When the intermediate in the aqueous cleavage of the Si-C bond of Si(OH)3-CH2SiH3 (a cluster model of SiC or SiCO) by acid hydrolysis with H3O⁺ (no further explicit waters, etchant at 1 mol/L, direct path with no adduct; at this point: with the bond whole) is calculated with ωB97M-V/SMD//B3LYP-D4, the Si-C Wiberg bond order (bond to the leaving group) is 0.37, the central Si atomic charge (IAO) is 1.98 e and the IAO atomic charge on the departing C atom is -1.03 e.